Simulation summary

Y5InTe4 (I4/m) | r2SCAN+rVV10 | crystal elongation from the Wulff construction 1.03 | flatness of the crystal's equilibrium form 1 | area-weighted mean surface energy from the Wulff construction 0.68 J/m2 | energy of formation of a 5 nm nanocrystal -1.232 eV atom⁻¹ | sphericity of the Wulff shape 0.84
C15 ZrZn₂ | DFT-r2SCAN | crystal elongation from the Wulff construction 1 | flatness of the crystal's equilibrium form 1 | fraction of the Wulff shape covered by the predominant {hkl} family 51 % | area-weighted mean surface energy from the Wulff construction 1.711 J/m2 | energy of formation of a 5 nm nanocrystal -0.157 eV atom⁻¹ | sphericity of the Wulff shape 0.98
Ca2Ni3Ge2 (Pmma) | DFT-r2SCAN | crystal elongation from the Wulff construction 1.05 | flatness of the crystal's equilibrium form 1.18 | fraction of the Wulff shape covered by the predominant {hkl} family 24 % | area-weighted mean surface energy from the Wulff construction 1.20 J/m2 | energy of formation of a 5 nm nanocrystal -0.342 eV atom⁻¹ | sphericity of the Wulff shape 0.94
Pt-Cu compound Pt₂Cu (Pnma) | DFT-r2SCAN | crystal elongation from the Wulff construction 1.07 | flatness of the crystal's equilibrium form 1.07 | fraction of the Wulff shape covered by the predominant {hkl} family 33 % | area-weighted mean surface energy from the Wulff construction 1.75 J/m2 | energy of formation of a 5 nm nanocrystal 0.074 eV atom⁻¹ | sphericity of the Wulff shape 0.92
Ti₉O₂N₄ (P-3c1) | DFT-r2SCAN (remark: with most of the surface rearranged) | crystal elongation from the Wulff construction 1.12 | flatness of the crystal's equilibrium form 1 | area-weighted mean surface energy from the Wulff construction 2.146 J/m2 | energy of formation of a 5 nm nanocrystal -1.659 eV atom⁻¹ | sphericity of the Wulff shape 0.95
orthorhombic perovskite CaTiO₃ | DFT-r2SCAN | crystal elongation from the Wulff construction 1 | flatness of the crystal's equilibrium form 1 | fraction of the Wulff shape covered by the predominant {hkl} family 46 % | area-weighted mean surface energy from the Wulff construction 1.18 J/m2 | energy of formation of a 5 nm nanocrystal -3.342 eV atom⁻¹ | sphericity of the Wulff shape 0.939
Y-Zr-Rh compound Y₃ZrRh₄ (P4/mmm) | DFT-r2SCAN | crystal elongation from the Wulff construction 1.03 | flatness of the crystal's equilibrium form 1 | fraction of the Wulff shape covered by the predominant {hkl} family 38 % | area-weighted mean surface energy from the Wulff construction 1.44 J/m2 | energy of formation of a 5 nm nanocrystal -0.645 eV atom⁻¹ | sphericity of the Wulff shape 0.95
beta-Al₂TiO₅ (Cmcm) | DFT-r2SCAN | crystal elongation from the Wulff construction 1.13 | flatness of the crystal's equilibrium form 1.14 | fraction of the Wulff shape covered by the predominant {hkl} family 65 % | area-weighted mean surface energy from the Wulff construction 1.07 J/m2 | energy of formation of a 5 nm nanocrystal -3.195 eV atom⁻¹ | sphericity of the Wulff shape 0.84
GdNi4Al (Cmmm) | DFT-r2SCAN | crystal elongation from the Wulff construction 1.11 | flatness of the crystal's equilibrium form 1.01 | area-weighted mean surface energy from the Wulff construction 1.955 J/m2 | energy of formation of a 5 nm nanocrystal -0.254 eV atom⁻¹ | sphericity of the Wulff shape 0.96
Sc-Ni compound ScNi (Pm-3m) | DFT-r2SCAN | crystal elongation from the Wulff construction 1 | flatness of the crystal's equilibrium form 1 | area-weighted mean surface energy from the Wulff construction 1.49 J/m2 | energy of formation of a 5 nm nanocrystal -0.280 eV atom⁻¹ | sphericity of the Wulff shape 0.94
Li-Eu-Al compound LiEu₂Al (P4/mmm) | r2SCAN+rVV10 | crystal elongation from the Wulff construction 1 | flatness of the crystal's equilibrium form 1.28 | fraction of the Wulff shape covered by the predominant {hkl} family 26 % | area-weighted mean surface energy from the Wulff construction 0.75 J/m2 | energy of formation of a 5 nm nanocrystal 0.031 eV atom⁻¹ | sphericity of the Wulff shape 0.93
Mn2TiS6 (P-3m1) | r2SCAN+rVV10 | crystal elongation from the Wulff construction 1 | flatness of the crystal's equilibrium form 4.39 | fraction of the Wulff shape covered by the predominant {hkl} family 66 % | area-weighted mean surface energy from the Wulff construction 0.37 J/m2 | energy of formation of a 5 nm nanocrystal -0.958 eV atom⁻¹ | sphericity of the Wulff shape 0.65
barium zinc antimonide (Ba₂ZnSb₂) (Ibam) | r2SCAN+rVV10 | crystal elongation from the Wulff construction 1.15 | flatness of the crystal's equilibrium form 1.22 | fraction of the Wulff shape covered by the predominant {hkl} family 31 % | area-weighted mean surface energy from the Wulff construction 0.549 J/m2 | energy of formation of a 5 nm nanocrystal -0.914 eV atom⁻¹ | sphericity of the Wulff shape 0.90
Li-Pd-Bi compound LiPdBi₂ (P-3m1) | r2SCAN+rVV10 (remark: with most of the surface rearranged) | crystal elongation from the Wulff construction 1 | flatness of the crystal's equilibrium form 1.12 | fraction of the Wulff shape covered by the predominant {hkl} family 41 % | area-weighted mean surface energy from the Wulff construction 0.728 J/m2 | energy of formation of a 5 nm nanocrystal -0.228 eV atom⁻¹ | sphericity of the Wulff shape 0.96
Fe-Co-Al compound Fe₂Co₂Al (R-3m) | DFT-r2SCAN | crystal elongation from the Wulff construction 1 | flatness of the crystal's equilibrium form 1.02 | area-weighted mean surface energy from the Wulff construction 2.49 J/m2 | energy of formation of a 5 nm nanocrystal -0.053 eV atom⁻¹ | sphericity of the Wulff shape 0.95
tantalum vanadium oxide (Ta₃VO₈) (Cm) | DFT-r2SCAN | crystal elongation from the Wulff construction 1.12 | flatness of the crystal's equilibrium form 1.02 | fraction of the Wulff shape covered by the predominant {hkl} family 32 % | area-weighted mean surface energy from the Wulff construction 1.019 J/m2 | energy of formation of a 5 nm nanocrystal -2.749 eV atom⁻¹ | sphericity of the Wulff shape 0.90